[TASK] an O vacancy near the interface of amorphous Al2O3 on amorphous In3GaZn2O8, 2.2 Å into the amorphous Al2O3 from interface 1 (remark: one site in one model; shallow levels aren't counted; a nearby site is lower; a lower state of another sort isn't counted; a lower structure may be missing): equilibrium charge state over the entire bandgap of amorphous In₃GaZn₂O₈ = 2 e